r2SCAN+rVV10 run on RuCd8Sn7Sb8As8 [P1, no. 1] finished: bulk modulus = 52 GPa
r2SCAN run on ScGa [Pm-3m, no. 221] finished: bulk modulus = 83 GPa